Computed values

Q: What does GGA-PBEsol give for the band of the scissor of SiH2 bonded to two Si (one mode per cell) at the reacting site before the step Si2H5* → SiH* + SiH4(g) (at two bonded surface atoms (Si-Si2H5 and Si-H)) on Si(110) covered with hydrogen except at the reacting site (cell area 1.3 nm²) (remark: not checked against measurements; rough, from few k-points)?
A: The infrared intensity (per cell, summed over both in-plane directions) is 81 km/mol.

Task: estimate the GGA-PBEsol result for the band of the O-H stretch of OH bonded to Si (one mode per cell) at the reacting site before the step O-H* + O-MoCl4* → (O)2MoCl3* + HCl (earlier: MoCl5 binds at O-H and loses Cl as HCl) on OH-terminated amorphous SiO$_{2}$ (4.1 OH nm⁻²) (cell area 1.5 nm²) (remark: not checked against measurements; one small patch, and a learned potential made the glass).
Answer: infrared intensity (per cell, field normal to the surface) 60 km/mol

Task: estimate the GGA-PBEsol result for the band of the Ge-Si stretch of SiH3 bonded to Ge (one mode per cell) at the reacting site before the step SiH3* → SiH* + H2(g) (at two bonded surface atoms (Ge-SiH3 and Ge-H)) on Ge(110) covered with hydrogen except at the reacting site (cell area 1.4 nm²) (remark: not checked against measurements).
Answer: infrared intensity (per cell, field normal to the surface) 0.0 km/mol

Q: What does GGA-PBEsol give for the band of the rock of CH2 bonded to C and N (mixed with the rock of CH3 bonded to C; 3 modes per cell) at the reacting site after the step Hf(NEtMe)4 → Hf(NEtMe)3* + NEtMe* on clean β-Si$_{3}$N$_{4}$(0001) surface (cell area 1.5 nm²) (remark: not checked against measurements; the product may have lower forms)?
A: The infrared intensity (per cell, field normal to the surface) is 2.4 km/mol.

Task: estimate the r2SCAN+rVV10 result for the band of the umbrella of CH3 bonded to N (2 modes per cell) at the reacting site after the step O-H* + SiMe2(NMe2)2 → O-SiMe2(NMe2)* + HNMe2 on α-Al$_{2}$O$_{3}$(0001) (hydroxylated, bridging OH: 15.3 nm⁻²) (cell area 1.4 nm²) (remark: not checked against measurements; the product may have lower forms).
Answer: infrared intensity (per cell, field normal to the surface) 0.4 km/mol

Task: estimate the GGA-PBEsol result for the band of the O-H stretch of hydrogen-bonded OH bonded to two Hf (2 modes per cell) at the reacting site before the step O-H* + MoO2Cl2 → O-MoO2Cl* + HCl on OH-covered monoclinic HfO$_{2}$(-111) (2.3 terminal OH nm⁻², 2.3 bridging OH nm⁻²) (cell area 1.3 nm²) (remark: not checked against measurements).
Answer: infrared intensity (per cell, field normal to the surface) 92 km/mol

Task: estimate the r2SCAN+rVV10 result for the band of the bend of GeH bonded to three Si (mixed with the bend of GeH bonded to two Ge and Si; 2 modes per cell) on Si0.5Ge0.5(100), with OH on each dimer's Si and H on its Ge, on alternate sides of the row (1.2 nm² cell) (remark: not checked against measurements; this method's intensities are noisy on Si and Ge, and weak ones by twofold or more; one random arrangement of the alloy).
Answer: infrared intensity (per cell, field normal to the surface) 1.8 km/mol